Calculated properties

r2SCAN ΔSCF on r2SCAN+rVV10 geometries run on pristine TiN(100), surface Ti atom (bonded to 5 N, and to Co and C of the adsorbate; 0.3 Å above the adsorbate-free surface's top heavy atom) beside the adsorbed product of the step CoCp(CO)2 → Co(C5H5)(CO)* + CO*, coverage = 0.86/nm2 (remark: its lab check passed, but had no case like this; the product may have lower forms) finished: Ti 2p3/2 core-level shift with respect to the substrate line = 0.40 eV, initial-state term of ΔEB(Ti 2p3/2) relative to the substrate line = 0.22 eV, final-state contribution to the Ti 2p3/2 core-level shift relative to the substrate peak = 0.18 eV
r2SCAN + transition-state theory run on interstitial fluorine in amorphous indium zinc oxide (In:Zn = 1:1), mean of the values at the individual sites (remark: a learned potential made the glass; not checked against measurements; a lower hop is often missed; one hop doesn't show how mobile it is; leaves out hops that are too fast for the theory, which lowers the mean) finished: log10 of the F jump frequency per second via the lowest-barrier path, q = -1, at 100 °C = -1.3, log10 of the F jump frequency per second via the lowest-barrier path, q = -1, at 250 °C = 2.7, log10 of the F jump frequency per second via the lowest-barrier path, q = -1, at 400 °C = 4.9
r²SCAN run on ZnS (F-43m, #216), S-site O at a perfect (undissociated) screw dislocation, Burgers vector 1/2⟨110⟩, line along ⟨110⟩, core structure: shuffle set, in the middle of a six-membered ring, one defect per 15.2 Å of line (remark: this method missed its lab check in Si; the core shifts or is rebuilt, so it depends on the defects' spacing) finished: Eb to the dislocation (Eb > 0 attractive), EF − E_VBM = 0.12 eV = 0.54 eV, Eb to the dislocation (Eb > 0 attractive), EF − E_VBM = 2.52 eV = 0.77 eV
r2SCAN on HSE06 geometries run on ZnGaInO4 (P2/m, #10), Co dopant on a Ga site, Ga and Zn ordered in rows, charge -1, spin 3/2, about Cs symmetry, nucleus: Co with 5 O at 2.00 to 2.26 Å, part of the defect and with the most spin (remark: transition-metal guests' couplings missed their lab check; the orbital term is left out, and may be large; in a test radical the isotropic part was over 25% off the all-electron value) finished: isotropic hyperfine coupling constant of ⁵⁹Co = -136 MHz, anisotropic ⁵⁹Co hyperfine parameter b (A∥ = a + 2b) = -11.1 MHz
HISS run on Mo_Si defect near the amorphous SiO2/1L MoS2 interface, within a-SiO2, 6.9 Å beyond interface 2, first shell of 4 O (remark: one site in one model; includes a wider rearrangement of the stack; the same calculation in HSE06 missed its lab check) finished: effective electron correlation energy, U_eff, of the defect in charge state 0 = 3.76 eV
r2SCAN+rVV10 with HSE06 band edges run on galena (PbS) (Fm-3m, #225), Sn dopant on a S site, optimal growth conditions for doping, Sn at 0 eV and S at -1.34 eV on a chemical-potential scale where the pure elements are 0 (remark: a lower state may be missing; not checked against measurements) finished: defect formation energy of the -1 charge state for EF at the valence band edge = 2.36 eV, defect formation energy of the -2 charge state for EF at the valence band edge = 2.73 eV, formation energy for EF in the middle of the band gap = 1.93 eV
PBE0-D3(BJ)//ωB97X-D3(BJ) run on WBr3F2 + HF → WBr2F3 + HBr (gas-phase protonolysis) (remark: the same calculation in ωB97M-V missed its lab check on activation energies; the saddle lies below the separated products; strong spin-orbit coupling is left out) finished: enthalpy of the doublet transition state relative to the separated reactants at 298 K = -16.2 kJ mol⁻¹
r2SCAN+rVV10 run on a single Ti adatom on monolayer WS2 under 3% of biaxial tension (remark: this method missed its lab check on metal adatoms) finished: atomic adsorption energy with respect to the isolated atom (negative means binding) = -2.053 eV
r²SCAN run on Ga dangling bond (backed by three N) after Br addition, near the interface of Si3N4 on the polar faces of GaN, Ga-face GaN(0001)/Si3N4, interface no. 1, 0.6 Å on the GaN side (remark: one site in one model; the site was built around H, so may be tight; a lower structure may be missing; the passivant also bonds to other atoms; not checked against measurements) finished: Br binding energy at fixed charge state q = 0 (free-atom reference, positive = bound) = 2.16 eV, energy gain on capture of a neutral Br atom from vacuum (Fermi level at the centre of the GaN gap, positive if exothermic) = 1.37 eV
PBE0-D3(BJ)//ωB97X-D3(BJ) run on product complex of the gas-phase protolysis NiCp(NO) + HCl → NiCl(NO) + CpH, singlet state (remark: not checked against measurements; spin-contaminated) finished: enthalpy relative to the separated reactants at 298 K = -12.4 kJ mol⁻¹
RPBE//r2SCAN+rVV10 run on H-covered (11-20) surface of 4H-SiC, reaction Cl(g) + H* → HCl(g) (abstraction by a radical) at a surface Si atom, 1.07 nm² slab cell (remark: not checked against measurements; other bonds change too) finished: reaction energy ΔE, separated reactants → separated products = -0.79 eV, reaction energy ΔE, separated reactants → adsorbed products (before desorption) = -0.89 eV, desorption energy of the gaseous product = 0.10 eV
r²SCAN run on amorphous In-Ga-Zn-O (In:Ga:Zn = 3:1:2), In atom (with a share of the trapped electrons; neighbours O at 2.08, 2.09, 2.14 and 2.14 Å; H at 1.98 Å; nearest metal Zn at 3.11 Å; 1.98 Å from the defect) at an O vacancy with one H 3.3 Å away (charge -1; as H on metal; the missing O was bonded to 3 In and 1 Zn; the metals nearest to the vacant site are In at 1.7 Å, In at 2.1 Å, In at 2.5 Å, In at 2.7 Å and Zn at 3.7 Å) (remark: such values missed their lab check, which had only other elements; a learned potential made the glass; it may ionize in a larger cell; metals trap two of the electrons, and in HSE06 such forms are almost never as stable as charge +1) finished: indium-115 quadrupolar coupling C_Q = -135 MHz, quadrupolar asymmetry = 0.49
r2SCAN ΔSCF run on h-BN (P6_3/mmc, #194), H at an interstitial site paired with a Be dopant on a B site, at the measured lattice, charge 0, atom: Be with 3 N at 1.53 to 1.65 Å, part of the defect (remark: such values missed their lab check, which had only other elements; functionals differ on Be's initial-state shifts) finished: initial-state contribution to the Be 1s core-level shift relative to substitutional Be on the B site in charge state -1 = 2.17 eV, final-state contribution to the Be 1s core-level shift relative to Be on the B site in charge state -1 = -0.04 eV
r2SCAN+rVV10 run on (2×1)-reconstructed Ge(100) with one H on every dimer atom after H→Br exchange of 4.7 per nm², lateral cell area of 1.28 nm² finished: average Bader charge, before surface modification, on surface Ge atoms that receive 1 added Br = 0.31 e, avg. Bader partial charge, surface Ge carrying 1 added Br, after modification = 0.41 e, average initial length of the Ge–Ge back bonds left unbroken by the modification, for surface Ge atoms that bond to 1 added Br = 2.463 angstrom, mean bond distance from surface Ge carrying 1 added Br to its back-bonded Ge neighbours, intact bonds, after modification = 2.472 angstrom
r²SCAN run on interstitial Si near the interface of HfO2/SiO2 on Si(001), 0.4 Å into the amorphous SiO2 from interface 2, the first interface of SiO2 with HfO2, bonded to 3 O + 1 Si at charge +2, bonded to 3 O + 1 Si at charge 0, Fermi level at the VBM of Si, against Si (remark: one site in one model; includes a wider rearrangement of the stack; not converged with the cell's size; not checked against measurements) finished: formation energy of the defect with charge q = +2 = 0.25 eV
LDA run on Pca2₁ Hf0.5Zr0.5O2 with Ca on 3.12% and Ta on 6.25% of the cation sites, fully relaxed, single Zr15Hf14Ta2CaO64 SQS (remark: not checked against measurements) finished: bulk modulus (Voigt–Reuss–Hill average) = 227 GPa, shear modulus (Voigt–Reuss–Hill average) = 113 GPa
r2SCAN+rVV10 with HSE06 band edges run on stibnite Sb2S3 (Pnma), Er on Sb's site, on the 4c site with 5 S neighbours at a mean 2.70 Å (remark: a lower state may be missing; the carriers may be the host's own; 4f levels left out) finished: charge-state transition level (2+/0) referenced to the VBM = 0.37 eV, charge-state transition level (2+/0) under the CBM = 1.45 eV, charge-state transition level (0/2-) referenced to the VBM = 1.44 eV, charge-state transition level (0/2-) under the CBM = 0.38 eV
optB88-vdW//rev-vdW-DF2 run on the reaction Si2H6* → 2 SiH3* on Mo(110) precovered with 3.6 Br per nm², 1.12 nm² cell (remark: the same calculation in rev-vdW-DF2 missed its lab check on clean surfaces' barriers; an adsorbate has partly split; it may split as it lands; the barrier may be far too high, as the path may not begin at the reactant's lowest pose; only an estimate, as no saddle converged) finished: ETS − EIS, with the adsorbed reactant as initial state = 0.38 eV
PBEsol on HSE06 geometries run on GaAs, Si dopant on an As site paired with a Si dopant on an As site, charge -1, spin 1/2, about C2v symmetry, nucleus: As with 4 Ga at 2.45 to 2.49 Å, 4.01 Å from the atom with the most spin, mean of 2 alike (remark: probably depends on the cell's size) finished: eQV_zz/h at the ⁷⁵As nucleus = 11.7 MHz, spin-up minus spin-down electron count in the atom's Voronoi cell = 0.039 electrons
transition-state theory on ωB97M-V//r2SCAN+rVV10 run on amorphous Ta2O5 with 4.7×10¹⁴ OH/cm², reaction O-Ta(NMe2)4* + H2O → O-Ta(NMe2)3(OH)* + HNMe2 (co-reactant's ligand exchange; following O-H* + Ta(NMe2)5 → O-Ta(NMe2)4* + HNMe2; the grafted Ta is bonded to one O and one OH of the surface), 1.27 nm² slab cell (remark: r2SCAN+rVV10 missed its lab check on barriers; a barrierless path may exist; one patch of a glass that a learned potential made; the products lie above the transition state) finished: log10 r (r in s⁻¹ per free site), from the gas phase at 1 Torr and 100 °C = 2.0, log10 r (r in s⁻¹ per free site), from the gas phase at 1 Torr and 200 °C = 1.9, log10 r (r in s⁻¹ per free site), from the gas phase at 1 Torr and 300 °C = 1.9, log10 r (r in s⁻¹ per free site), from the gas phase at 1 Torr and 400 °C = 1.9
ωB97M-V/SMD//B3LYP-D4 run on wet-etch step in which H3PO4 in water breaks the Si-O bond of the SiO2 cluster model Si(OH)3-OSiH3, with 1 more explicit water and 1 M etchant, adduct-forming associative path (remark: this method missed its lab check) finished: G(product complex) − G(separated reactants) at 25 °C = 28.6 kJ mol⁻¹
rev-vdW-DF2 run on silicon (100)-(2×1) surface with one NH2 group and one hydrogen atom per dimer and the groups lined up on one side of the row, band of the symmetric N-H stretch of NH2 bonded to Si (2 modes per cell) at the reacting site after the step N-H* + HfCl4 → N-HfCl3* + HCl, lateral cell size 1.2 nm² (remark: not checked against measurements; the product may have lower forms) finished: IR band intensity per simulation cell (electric field along the surface normal) = 4.2 km/mol
RPBE on rescaled r2SCAN geometries run on Au (Fm-3m, #225), bound vacancy–chlorine pair, Cl adjacent to 12 Au, relative to the vacancy-free host and Cl2 gas (remark: not checked against measurements) finished: dissolution energy neglecting zero-point vibrations = 1.31 eV, solution energy including r2SCAN zero-point energy = 1.32 eV
B3LYP-D4/C-PCM with no outer waters run on aqueous [Co(C10H12N2O8)]⁻, octahedral, singlet, ligand bound by 2 amine N and 4 carboxyl O; ligand, in any protonation state: ethylenediaminetetraacetate finished: Co–O(carboxy) bond length, shortest = 1.902 angstrom, longest bonded Co–O(carboxy) distance = 1.935 angstrom, bond distance between the cobalt centre and the ligand's amine N atom = 1.950 angstrom
PBEsol on r2SCAN geometries run on interstitial Ag in amorphous LaAlO3, +1 charge state, average over supercells (remark: not checked against measurements; a learned potential made the glass) finished: barrier for 10 Å migration out of its deepest site = 1.79 eV
ωB97M-V/SMD//B3LYP-D4 with 12 explicit outer waters and a learned potential's vibrations run on aqueous conversion of [CuF4(H2O)2]⁻ (octahedral, triplet) to [CuF4(H2O)]⁻ (square pyramidal, singlet), stoichiometry completed with H₂O(l) (remark: not checked against measurements; unsure by about 10 kJ/mol) finished: standard-state Gibbs free energy change (25 °C) = 76.0 kJ mol⁻¹
HSE06 run on cubic Y2O3 (Ia-3), Bi on Y's site, charge -1, spin 1/2, on the Y site with 6 O at a mean 2.28 Å, about C3 symmetry, nucleus: O with 3 Y at 2.19 to 2.28 Å, 2.61 Å from the atom with the most spin, mean of 3 alike (remark: this charge is never the stable one) finished: ¹⁷O isotropic hyperfine coupling constant = -31.2 MHz, axial component of the ¹⁷O hyperfine tensor, (A∥ − A_iso)/2 = -5.43 MHz, ¹⁷O NQCC = -1.85 MHz, η_EFG = 0.22, spin-up minus spin-down electron count in the atom's Voronoi cell = 0.049 electrons, PAW-sphere s spin population of the atom = 0.004 electrons
harmonic transition-state theory on rev-vdW-DF2 run on TiF4* dissociation to TiF3* + F* on the (110) face of Al-terminated Al3Ti carrying 7.1 CH3 per nm², simulation cell of 1.4 nm² in the surface plane (remark: this method missed its lab check on clean surfaces' barriers; the layer has a lower arrangement that the search missed; counts from the reactant's rearranged layer; the top may be too high, as its layer is in a higher form than the reactant's; the search may have missed a lower arrangement of the layer; the layer is metastable; may be too fast, as any rise to the separated fragments isn't counted) finished: log10 γ (reaction probability per gas-phase collision with the surface, no blocking by the layer, 300 °C) = -3.7
r²SCAN run on Ti2CN (I4_1/amd, #141), Sb hopping between interstitial positions, chemically ordered alloy finished: QTAIM charge of Sb in the ground-state configuration = -0.35 e, m_Sb, lowest-energy state = 0 μ_B, relaxation volume in the lowest-energy state = 28.5 Å3, shortest Sb-C distance in the lowest-energy state = 2.10 angstrom, shortest Sb-Ti distance in the lowest-energy state = 2.41 angstrom
PBEsol on r2SCAN+rVV10 geometries run on wurtzite ZnO with F replacing O at the 180° domain wall on (21-30), stepped IDB* (a kink each 2½ cells), propagating through movement of those kinks, net defect charge +1, one defect in each 89 Å² of wall (remark: not checked against measurements; uncorrected for its images' field, which can attract the wall) finished: Eb to the domain wall (positive if attractive) = 0.148 eV, abs(E_domain 1 − E_domain 2) of the defect = 0.002 eV
r2SCAN+rVV10 run on porous organosilicate glass (SiCOH) with two methyl groups to three Si (modelled as Si27C18O45H54), one NO molecule, at one cell's lowest site, centred 2.82 Å from the nearest atom of the undisturbed glass, closest contact N to H 2.67 Å, at rest (remark: the glass is a bond-switching model; the search can miss sites where the gas takes an electron or reacts) finished: net Bader charge on the molecule = -0.01 e, guest-to-free-molecule spin moment ratio = 0.99, intramolecular bond distance = 1.166 angstrom, max. atomic displ. (host atoms) = 0.10 angstrom, strain energy of the glass network = 0.00 eV
TASK on r2SCAN geometries run on W-substituted rutile GeO2 (P42/mnm) ([W] = 7.5×10²⁰ cm⁻³, 2.08% of Ge sites), periodic array of neutral dopants, undoped r2SCAN lattice, site symmetry mmm, no SOC (remark: not checked against measurements; another form is close in energy, and other methods may prefer it) finished: W character at the bottom of the conduction band = 0.3 %, minority-minus-majority spin splitting of the conduction band minimum (CBM) = 0.017 eV